First-principles data

Within HSE06, IrCr2AsO8 in Cmmm (remark: doubtful) is found to have a net moment of 0.33 μB/atom.
Within HSE06+D3(BJ), C11H15AgCl2N2O2 in P1 (remark: doubtful: it includes the strain energy of another functional's geometry) is found to have an energy of formation of -0.20 eV/atom.